DFT results

NbMoSe4 (space group P-6m2, no. 187) was studied in rev-vdW-DF2, where its mass per unit volume equals 6.583 g/cm3, its average nearest-neighbor distance ⟨d_NN⟩ equals 2.573 Å, its a equals 3.376 Å, its lattice parameter c equals 12.90 Å and its average Nb-site bond length (6 nearest neighbors) equals 2.592 Å.

Within DFT (PBE), SnBi2S2Te2 (space group I-4m2) is found to have a mass per unit volume of 6.684 g/cm3, an average nearest-neighbor distance ⟨d_NN⟩ of 2.936 Å, an a of 6.126 Å, a lattice parameter c of 11.33 Å and an average Bi-site bond length (6 nearest neighbors) of 3.046 Å.

PbSi5N8 (space group R-3m, no. 166) was studied in r2SCAN meta-GGA, where its mass per unit volume equals 5.804 g/cm3, its average nearest-neighbor distance ⟨d_NN⟩ equals 1.855 Å, its a equals 5.648 Å, its lattice parameter c equals 14.28 Å and its average Pb-site bond length (6 nearest neighbors) equals 2.134 Å.

ReC2 (space group P63/mmc, no. 194) was studied in DFT (PBEsol), where its mass per unit volume equals 12.23 g/cm3, its average nearest-neighbor distance ⟨d_NN⟩ equals 2.116 Å, its a equals 3.138 Å, its lattice parameter c equals 6.698 Å and its average C-site bond length (3 nearest neighbors) equals 2.116 Å.